When a Pca2_1 Hf0.5Zr0.5O2 (010) slab in vacuum (6 cation layers) (c as the polar axis, Hf layers alternating with Zr layers, each surface carrying 1 adsorbed H2O per 27 Å²) is calculated with r2SCAN+rVV10 (remark: not checked against measurements), the formation energy relative to monoclinic P21/c bulk and gas-phase H2O at 0 K is 306.9 meV per cation and the parent-crystal ΔE vs. bulk monoclinic (P21/c) is 38.7 meV per cation.